{"compound": "AsGa₄P₃", "space_group": "I4̄2m, tetragonal", "method": "r²SCAN", "heat of formation [eV/atom]": -0.50}
{"compound": "BaFGeSc", "space_group": "P4/nmm, tetragonal", "method": "SevenNet-0 (machine-learned potential)", "heat of formation [eV/atom]": -1.84}
{"compound": "AsGeHNa₂", "space_group": "P2₁/m, monoclinic", "method": "vdW-DF-cx", "remark": "doubtful: it includes the strain energy of another functional's geometry", "heat of formation [eV/atom]": -0.28}
{"compound": "Al₂In₂N₇Sc₃", "space_group": "R3m, rhombohedral", "method": "PET-OMAD-S (machine-learned potential)", "heat of formation [eV/atom]": -1.17}